DFT results

* H abstraction from NH3* forming NH2* and H* on Ir(111) functionalized with 1.9 acac per nm², 1.61 nm² cell, acac: acetylacetonate: r²SCAN+rVV10//rev-vdW-DF2 (remark: the same calculation in rev-vdW-DF2 missed its lab check on clean surfaces' barriers; any barrier to entering the layer is left out) energy of the transition state relative to the gas-phase reactant -0.16 eV